First-principles data

- K6Na3Al3H4F14 (Immm, no. 71): DFT (r2SCAN) density 2.75 g cm⁻³, ΔE vs. competing phases 8 meV atom⁻¹, crystal binding energy relative to isolated atoms 4.13 eV/atom
- Mn9Al intermetallic (R-3m, no. 166): DFT (r2SCAN) shear modulus 50 GPa, tensile modulus 125 GPa
- Nb2Ni5Cu intermetallic (Pm, no. 6): DFT (r2SCAN) density 9.23 g cm⁻³, ΔE vs. competing phases 13 meV atom⁻¹, crystal binding energy relative to isolated atoms 5.23 eV/atom, density of states at the Fermi energy 0.47 per eV per atom
- Na2ZrSnS4 (P2/c): r2SCAN+rVV10 mean atomic volume 21.8 Å³/atom
- CuMgPS4 (I-4, no. 82), nickel replacing copper: the study of a defect (r2SCAN, along one configuration coordinate) RT width of the acceptor PL band 0.32 eV, defect Huang-Rhys factor S 7.2
- niobium telluride Nb2Te (P4/nmm, no. 129): r2SCAN+D4 elongation of the Wulff shape 1, Wulff shape flatness 5.28, percentage area of the main crystallographic form in the equilibrium habit 73 %, weighted surface energy γ̄ (Wulff shape) 0.45 J/m^2, formation energy at a particle size of 5 nm -0.228 eV/atom, sphericity Ψ of the equilibrium particle shape 0.61
- Ag2CdO(CO3) (Pmma, no. 51): r2SCAN+rVV10 mean atomic volume 13.4 Å³/atom
- SrInGe4N7 (P63mc, no. 186), (10-11)-oriented surface: DFT (r2SCAN) (remark: may be polar) surface energy 1.85 J/m^2
- Ra4CuAsS3 (P-3m1, no. 164): hybrid DFT (HSE06) theoretical minimum direct energy gap 1.07 eV, theoretical E_g^SOC 1.01 eV
- mercury beryllium selenide HgBeSe2 (I-42d, no. 122), (103)-oriented surface: DFT (r2SCAN) surface energy 0.44 J/m^2
- Ta2B (ditantalum boride) (I4/mcm, no. 140): DFT (r2SCAN) density of states at the Fermi energy 0.438 per eV per atom
- ScW2Mo (P3m1): DFT (r2SCAN) shear modulus 74 GPa, tensile modulus 198 GPa
- LiBa32Y16O48F15 (Cm): hybrid DFT (HSE06) theoretical E_g^SOC 1.21 eV
- MgF2 (magnesium fluoride) (I41/amd, no. 141): DFT-PBEsol bulk modulus K 75 GPa; vs observed: MgF2 (rutile, P42/mnm): bulk modulus = 97.1 GPa (single crystal, 298 K, isothermal, high-pressure X-ray diffraction)
- MoNiP6 (C2/m): DFT (r2SCAN) mean atomic volume 16.5 Å³/atom
- KTi5O4Te2 (P4/mmm, no. 123): DFT (r2SCAN) density 4.79 g cm⁻³, ΔE vs. competing phases 42 meV atom⁻¹, crystal binding energy relative to isolated atoms 5.55 eV/atom, density of states at the Fermi energy 0.51 per eV per atom
- indium telluride In3Te2 (R-3m, no. 166), (01-15)-oriented surface: RPBE surface energy 0.09 J/m^2
- Sc6Pd7Al16 intermetallic (R3m, no. 160): DFT (r2SCAN) mean atomic volume 16.6 Å³/atom
- LiCu4O8 (C2/m): DFT (r2SCAN) density 4.71 g cm⁻³, ΔE vs. competing phases 243 meV atom⁻¹, crystal binding energy relative to isolated atoms 3.58 eV/atom, density of states at the Fermi energy 0.07 per eV per atom
- BeAl2SiO6 (Pnma, no. 62): r2SCAN+rVV10 shear modulus 174 GPa, tensile modulus 426 GPa
- scandium rhenium ruthenium silicide ScReRu2Si4 (P-1, no. 2): DFT (r2SCAN) theoretical bandgap energy 0.41 eV
- Ca2P2O7 (calcium diphosphate) (C2/c, no. 15): r2SCAN+rVV10 formation energy -3.02 eV/atom; vs observed: Ca2P2O7 (phase not stated): formation enthalpy = -3338.8 kJ/mol (single crystal, 298 K)
- Ag2ThF6 (P-62m): r2SCAN+rVV10 formation energy -3.03 eV/atom
- Mn2CoSn3 intermetallic (Cmmm, no. 65): DFT (r2SCAN) mean atomic volume 19.3 Å³/atom
- Cs2Sr2TiNb2O10 (Fmm2, no. 42), (100)-oriented surface: DFT (r2SCAN) surface energy 0.08 J/m^2
- AsTe (Fm-3m, no. 225), (210)-oriented surface: r2SCAN+rVV10 surface energy 0.43 J/m^2
- BeSiAs2 (Pca21, no. 29): r2SCAN+rVV10 bulk modulus K 85 GPa
- Nd2NiSn intermetallic (Cmcm, no. 63): DFT-PBEsol mean atomic volume 23.9 Å³/atom
- Mo2SbAs3Te4 (P3m1): r2SCAN+rVV10 shear modulus 19 GPa, tensile modulus 48 GPa
- terbium iridium boride TbIr3B2 (P6/mmm, no. 191): DFT (r2SCAN) formation energy -0.77 eV/atom
- Han purple (BaCuSi2O6) (I4/mmm, no. 139): r2SCAN+U magnetization M 0.00 Bohr magnetons per atom
- barium calcium palladium silicide BaCaPd4Si4 (P4/mmm, no. 123), (001)-oriented surface: DFT (r2SCAN) electron work function 1.16 eV